DFT results

Formula  Symmetry  Theory  Result
rhombohedral HgZnTe₂  R3m  DFT-PBEsol  mass per unit volume 6.977 g/cc; average nearest-neighbor distance 2.675 Å; cell length a 4.438 Å; c-axis length 21.82 Å; min. NN distance for Hg 2.782 Å
orthorhombic Pb₃TeO₆  Cmcm  rev-vdW-DF2  mass per unit volume 6.812 g/cc; average nearest-neighbor distance 2.077 Å; cell length a 11.02 Å; lattice parameter b 12.43 Å; c-axis length 6.018 Å; average nearest-neighbor distance at the 4-coordinate Te site 1.855 Å
Sc2AlN3  P-3m1  DFT-PBE  mass per unit volume 4.181 g/cc; average nearest-neighbor distance 2.181 Å; cell length a 3.100 Å; c-axis length 15.17 Å; average nearest-neighbor distance at the 6-coordinate Al site 2.126 Å
rhombohedral RuMoN₂  R3̄m  DFT-PBE  mass per unit volume 9.392 g/cc; average nearest-neighbor distance 2.151 Å; cell length a 3.195 Å; c-axis length 13.51 Å; average nearest-neighbor distance at the 6-coordinate Ru site 2.140 Å